Calculated properties

r²SCAN+rVV10 run on Ni2BiS (Pmma, No. 51) finished: shortest Ni–S bond length = 2.17 angstrom, shortest Ni–Bi bond length = 2.55 angstrom